a 6-atom Ni cluster on bare cubic TaN(100), distorted, unreacted with the surface; GGA-PBEsol (remark: the same calculation in r2SCAN+rVV10 missed its lab check; rests on an intact structure that is metastable against reacting with the surface; the heaped form may be barely stable, or a saddle; a soft, vacancy-free slab, unlike the real crystal; the flat form isn't level); energy of the heaped or upright form less the flat-lying form: 0.20 eV